DFT results

1. Hf3Ta2TiN6 (space group P3m1): PBEsol+DMFT calculated energy band gap 0.0 eV
2. WAu5 (space group P-62m): RPA@r²SCAN formation energy per atom 0.3 eV per atom
3. In4SiGeS10 (space group P1): DFT-PBEsol electron effective mass m* 0.28 m0
4. ordered Hg₀.₃₇₅Cd₀.₆₂₅S₀.₈₇₅Se₀.₁₂₅ (space group P3m1), cell parameters taken from Hg₃Zn₅S₇Se: DFT-HSE06 average nearest-neighbor distance 2.437 angstrom, ⟨dNN⟩ (Cd site, 4-fold coordination) 2.448 angstrom
5. InLaSe₂ (space group R3m): PET-OMAD-S (machine-learned potential) bulk modulus B 37 GPa
6. Al₆FeGe₂ (space group P-62m): MACE-MPA-0 (machine-learned potential) wavenumber of the lowest-lying optical phonon at the Brillouin zone centre (negative if imaginary) 106.9 cm-1
7. GaAl₅NP₃As₂ (space group Pm): DFT-r2SCAN a 6.559 angstrom, unit-cell parameter b 3.783 angstrom, unit-cell edge length c 9.304 angstrom, ρ_calc 3.319 g/cc, average nearest-neighbor distance 2.232 angstrom, angle between the a and c axes of the conventional cell 90.28 °
8. Ni₃Hf₃Ge₂Si (space group P-62m), +3.6% (10-10) biaxial strain, out-of-plane dimension fixed: DFT-r2SCAN average nearest-neighbor distance 2.565 angstrom, minimum first-shell distance around Ni 2.479 angstrom, longest Ni bond length in the first coordination shell 3.103 angstrom